Crystal; System; Functional; Remark; Base-10 logarithm of the uptake rate on Ru(0001) relative to Si3N4 at 150 °C; Base-10 logarithm of the uptake rate on Ru(0001) relative to Si3N4 at 250 °C; Base-10 logarithm of the uptake rate on Ru(0001) relative to Si3N4 at 350 °C
bare Ru(0001) versus amorphous Si3N4 with 4.3 NH2 and 4.3 NH per nm²; "initial uptake of bis(ethylcyclopentadienyl)ruthenium after the inhibitor benzaldehyde (100 Pa; a layer with a one-molecule gap in each cell wherever it stays), precursor at 10 Pa"; transition-state theory on rev-vdW-DF2//r2SCAN+rVV10 (no better than guessing on published processes); "this method missed its lab check on sticking probabilities; first steps on ideal surfaces, not a film's selectivity; one patch of a glass that a learned potential made; the slab has a lower form; this approach missed its lab check on selectivity; uptake on Ru(0001) may be too high; uptake on Si3N4 is rough"; 24.2; 20.0; 16.9